Experimentally, unstrained GaP (F-43m) has a hole mass of 0.5 m_e (mean value). rhombohedral GaP (R3̄m) (ε_biax = -1.6% in the (101̄0) plane) was studied in DFT-LDA, where its hole effective mass m_h* harmonically averaged over directions equals 0.221 m_0, its total energy per atom referenced to zero strain equals 6.123 meV atom⁻¹ and its average in-plane stress (tensile positive) equals -3.101 GPa.
tetragonal PbSrHf₂O₆ (P4/mmm) (keeping the BaSrHf₂O₆ lattice) was studied in r2SCAN meta-GGA (remark: doubtful), where its hole effective mass m_h* harmonically averaged over directions equals 1.521 m_0.
Within GFN1-xTB (tight binding), GeSi4C5 (R3m) is found to have a hole effective mass m_h* harmonically averaged over directions of 0.850 m_0.
Within DFT (PBEsol), tetragonal MnAl₂Te₄ (I4̄2m) (+5.4% shear deformation between [001] and [100]) is found to have a hole effective mass m_h* harmonically averaged over directions of 0.714 m_0 and a maximum local spin moment of 4.119 Bohr magnetons.
Within DFT-LDA, trigonal LaScO₃ (P3m1) is found to have a hole effective mass m_h* harmonically averaged over directions of 2.018 m_0.
A free-standing 2D crystal of ordered GaSe₀.₅S₀.₅ was studied in WC, where its hole effective mass m_h* harmonically averaged over directions equals 2.852 m_0.
Within DFT (PBEsol), orthorhombic LaTaO₄ (remark: doubtful) is found to have a hole effective mass m_h* harmonically averaged over directions of 2.324 m_0.
Within r2SCAN+rVV10, W2S3Te (Pmc21) (-2.4% uniaxial strain along [100]) is found to have a hole effective mass m_h* harmonically averaged over directions of 0.885 m_0.